Calculated properties

| Crystal | Space group | Theory | Result |
|---|---|---|---|
| Ge1 Hf1 Te3 | #62 | r2SCAN+rVV10 | bulk modulus 22 GPa |
| B12 Th1 (331) surface | #225 | r2SCAN | surface energy 2.80 J/m² |
| N1 Sn2 Ti6 (02-21) surface | #164 | r2SCAN | work function 3.99 eV |
| As3 In4 P1 (010) surface | #25 | r2SCAN+rVV10 | surface energy 0.71 J/m² |